DFT results

Ta-Ag-Al compound Ta₂AgAl₃ [P6₃/mmc], (10-10)-oriented surface, film 9.0 angstroms in thickness by SevenNet-0 (machine-learned potential) => surface energy σ 1.5 J/m2
Ca3FeN3 [Cmcm], (001) surface, 7.4 Å film by MS1 (remark: doubtful: it includes the strain energy of another functional's geometry) => surface energy σ 0.8 J/m2
Na2HOBr [P21/m], (010) surface, 3.7 Å film by r²SCAN (remark: doubtful: this method may have relaxed the cell to another structure than the given one) => surface energy σ 0.3 J/m2
TiNiAl2 [P3m1], (11-20) surface, 7.0 Å film by HISS (remark: doubtful: it includes the strain energy of another functional's geometry) => surface energy σ 1.4 J/m2
Mg-Pt-Au compound Mg₃PtAu₂ [P4/mmm], (110)-oriented surface, film 6.7 angstroms in thickness by HSE12s (remark: doubtful: it includes the strain energy of another functional's geometry) => surface energy σ 1.0 J/m2
Sc-Zn-Al compound Sc₄Zn₃Al [R-3m], (11-20)-oriented surface, film 7.0 angstroms in thickness by r²SCAN => surface energy σ 1.4 J/m2
Rb5Cl4I [I4/mmm], (100) surface, 9.6 Å film by SG4 (remark: doubtful: it includes the strain energy of another functional's geometry) => surface energy σ 0.2 J/m2
La2Ir2Ni [Immm], (100) surface, 8.5 Å film by PBEsol => surface energy σ 1.4 J/m2
Y-Co-Al compound YCoAl₂ [Cmcm], (001)-oriented surface, film 7.0 angstroms in thickness by SOGGA (remark: doubtful: it includes the strain energy of another functional's geometry) => surface energy σ 1.8 J/m2
AgMnO4 [P21/c], (010) surface, 4.2 Å film by HSE12s (remark: doubtful: it includes the strain energy of another functional's geometry) => surface energy σ 0.1 J/m2
Sc-Rh-Cu-Zn compound Sc₄Rh₂CuZn [R-3m], (10-10)-oriented surface, film 5.3 angstroms in thickness by PBEsol => surface energy σ 1.6 J/m2
Mn-Fe-Pd-Ni compound Mn₂FePdNi₂ [P4mm], (110)-oriented surface, film 5.8 angstroms in thickness by HSE06 (remark: doubtful: it includes the strain energy of another functional's geometry) => surface energy σ 1.6 J/m2